Within DFT-r2SCAN, a (1 0 0)-oriented orthorhombic In2NiGd surface in Cmcm, #63 (top layer In2NiGd, then In2NiGd) is found to have a sphere-integrated magnetic moment of the topmost gadolinium atoms of 7.18 μB.
Within DFT-r2SCAN, the (110) surface of L12 FeNi3 in Pm-3m (ending in half a plane of Ni over FeNi) is found to have a sphere-integrated magnetic moment of the topmost nickel atoms of 0.87 μB and a sphere-integrated magnetic moment of the topmost iron atoms of 3.26 μB.
The (111) surface of Cu3V2O8 in P21/c (ending in O (out of 3 O) over Cu, O, 2 O (out of 3 O) and V) was studied in DFT-r2SCAN, where its sphere-integrated magnetic moment of the topmost copper atoms equals 0.58 μB.
Within r²SCAN+rVV10, a (10-10)-oriented hexagonal FeTb6Sb2 surface in P-62m, #189 (top layer Tb, then Sb) (remark: 4f moments left out) is found to have a sphere-integrated magnetic moment of the topmost iron atoms of 2.57 μB.
Within DFT-r2SCAN, a (0 0 1)-oriented orthorhombic NiCo2 surface in Cmcm, #63 (top layer NiCo2, then NiCo2) is found to have a sphere-integrated magnetic moment of the topmost cobalt atoms of 2.01 μB and a sphere-integrated magnetic moment of the topmost nickel atoms of 0.81 μB.
Within DFT-r2SCAN, a (1 0 0)-oriented triclinic Rb2Cu(H2P2O7)2·2H2O surface in P-1, #2 (top layer H (out of HO), then O (out of HO) and Rb) is found to have a sphere-integrated magnetic moment of the topmost copper atoms of 0.75 μB.
a (0 0 1)-oriented monoclinic Cu3AgF9 surface in P21/m, #11 (top layer 2 F, then Ag) was studied in DFT-r2SCAN, where its sphere-integrated magnetic moment of the topmost copper atoms equals 0.80 μB.
The (011) surface of Cs2Mn3Te4 in Ibam (ending in Mn over Te) was studied in r²SCAN+rVV10, where its sphere-integrated magnetic moment of the topmost manganese atoms equals 4.32 μB.